Calculated properties

| compound | space group | system | functional | result |
|---|---|---|---|---|
| monoclinic Sb1 Se2 Sn1 Y4 | P2/m | - | DFT-PBEsol | density of states within about 0.4 eV of the Fermi level 0.320 states/eV per atom; shear modulus (Hill average) 39.92 GPa; Young's modulus (Hill average) 100.5 GPa; Poisson's ratio (Hill average) 0.259; longitudinal speed of sound in a polycrystal 4.511 km/s; transverse speed of sound in a polycrystal 2.574 km/s |
| triclinic Ca3 In4 Mg7 | P-1 | - | DFT-r2SCAN | density of states within about 0.4 eV of the Fermi level 0.437 states/eV per atom |
| 2H-NbSe2 | P6_3/mmc | Sb atom occupying a Nb lattice site, 1/8 substitution | r2SCAN+D3(BJ) | density of states within about 0.4 eV of the Fermi level 0.578 states/eV per atom |
| trigonal Pt4 Se5 Te5 Ti1 | P3m1 | P atom occupying a Te lattice site (site 2 of 5), 20% P substitution | r2SCAN+D3(BJ) | density of states within about 0.4 eV of the Fermi level 0.332 states/eV per atom; net spin moment of the cell 0.099 μB; largest spin moment on one atom 0.127 μB |
| MoSi2-type Cr2Al | - | Ti atom occupying a Cr lattice site, 1/18 substitution | OFR2 | density of states within about 0.4 eV of the Fermi level 0.763 states/eV per atom |
| orthorhombic Ag3 Ba2 Ga1 In4 | C222 | Pb atom occupying an In lattice site (site 3 of 3), 1/12 substitution | HISS | density of states within about 0.4 eV of the Fermi level 0.449 states/eV per atom |
| Hf10In3Sb3 | P-62m | Sn substituting for In, 1 in 6 | DFT-HSE06 | density of states within about 0.4 eV of the Fermi level 0.462 states/eV per atom |
| rhombohedral Mo4 Nb2 W1 | R3m | - | r2SCAN+SOC | density of states within about 0.4 eV of the Fermi level 0.482 states/eV per atom |